DFT results

- CaCoTeO5(110) slab [C2/c], 10.1 Å film: HSE06 largest spin moment on one atom 2.592 μB
- LaCoGeN(100) slab [P4/nmm], 3.8 Å film: HISS largest spin moment on one atom 1.857 μB
- Ca2CrTaO6 [C2/m]: r2SCAN (remark: not the ground state) largest spin moment on one atom 2.511 μB
- SrCu3O4 [Cmmm]: r2SCAN+D4 largest spin moment on one atom 0.573 μB
- rubidium chloride [R3m], sulfur at the chlorine position (site 2 of 2), 1 in 14: r2SCAN (remark: doubtful: two programs disagree under PBEsol) largest spin moment on one atom 0.864 μB
- americium oxychloride(101) slab [P4/nmm], 6.8 Å film: HSE06 largest spin moment on one atom 5.339 μB
- ordered Na0.5Li0.5MnCl3 [R3]: r2SCANh largest spin moment on one atom 4.554 μB
- Mg2OS [Pmmn], neutral Mg interstitial, 32-atom cell: LDA largest spin moment on one atom 0.000 μB
- chromium(III) oxide, slab cut parallel to the (010) plane, about 8 Å thick, with V for the outermost Cr: HSE06 largest spin moment on one atom 2.893 μB
- quadruple perovskite CaCu3Mn4O12 [Im-3]: r2SCAN+rVV10 largest spin moment on one atom 2.691 μB
- AgTl2CrCl6 [C2/m]: LDA largest spin moment on one atom 3.124 μB
- 1T-vanadium(II) bromide: HSE06+D3 (remark: not the ground state) largest spin moment on one atom 2.696 μB
- RuInO4(001) slab [P2/c], 10.4 Å film: r2SCAN (remark: not the ground state) largest spin moment on one atom 1.643 μB
- NpOI [P4/nmm], 2D sheet, 2 layers: sX-LDA largest spin moment on one atom 3.991 μB
- Sc2V2O7(010) slab [C2/m], 13.3 Å film: HSE06 largest spin moment on one atom 0.826 μB
- PdFeCl4 [I-4]: r2SCAN-L largest spin moment on one atom 3.540 μB
- MnTe2S6 [C2/m]: r2SCAN+rVV10 largest spin moment on one atom 3.067 μB
- TlCuBiCl6(100) slab [C2], 3.5 Å film: LDA largest spin moment on one atom 0.448 μB
- KNaEuNbO5(100) slab [P4/nmm], 8.5 Å film: HSEsol largest spin moment on one atom 6.001 μB
- RbCrC2O6 [R-3]: PBEsol largest spin moment on one atom 2.523 μB
- ErAgW2O8 [C2/m]: r2SCAN largest spin moment on one atom 2.929 μB
- Co2AsO4Cl [P21/m]: r2SCAN+rVV10 largest spin moment on one atom 2.607 μB
- rhombohedral LaNiO3: HSE06 largest spin moment on one atom 1.210 μB
- copper(II) tantalate [P-1]: r2SCAN+rVV10 (remark: not the ground state) largest spin moment on one atom 0.705 μB